Computed values

When the aqueous cleavage of the Si-H bond of SiH-H on an edge of a ten-atom cage cut from silicon and capped with H, as on a (100) face (a cluster model of silicon) by water (helped by NH3) (associative pathway, 3 additional explicit waters, etchant concentration 1 mol/L) is calculated with ωB97M-V/SMD//B3LYP-D4 (remark: this method missed its lab check), the electronic energy of the entrance-channel complex relative to the separated-reactant asymptote is -28.7 kJ/mol, the electronic energy of TS1 (Si–O bond formation and H transfer) relative to the separated reactants is 19.6 kJ/mol, the ΔEel(separated reactants → intermediate adduct) is -10.6 kJ/mol, the E_elec of the Si–H cleavage/H-transfer transition state TS2 relative to the sum of the isolated reactant energies is 44.0 kJ/mol and the electronic energy of the post-reaction complex with respect to the separated reactants is -70.9 kJ/mol.

We ran r2SCAN+rVV10 on a 2-atom Bi cluster on 4H-SiC(0001), with one H on each top Si atom (lowest heaped or upright form) and found that its minimum intra-cluster Bi-Bi bond length is 2.67 angstrom, its shortest distance to a surface H atom is 3.26 angstrom, its total Bader charge of the cluster is 0.02 e, its cluster-projected net spin moment, Hirshfeld scheme is 0.0 μ_B and its cluster–substrate binding energy excluding the relaxation of the detached cluster (positive = bound) is 0.19 eV.

We ran rev-vdW-DF2 on the loss of one H atom from adsorbed CH₂CHCHCH to the Rh(100) surface, leaving CH₂CHCCH* and H* (remark: this method missed its lab check) and found that its forward activation barrier from the adsorbed reactant is 0.28 eV.

When N(ads) on WSi₂(112) (tetragonal, Si termination, Si precoverage 14.5 nm⁻²) (slab area 1.24 × 10⁻¹⁴ cm² per cell) is calculated with optB88-vdW//rev-vdW-DF2 (remark: the same calculation in rev-vdW-DF2 missed its lab check on clean surfaces; the search may have missed a lower arrangement of the layer), the E_form using NH₃ gas and H₂ gas as references is -0.97 eV and the change in adsorption energy relative to the clean surface (positive = weaker binding) is -0.74 eV.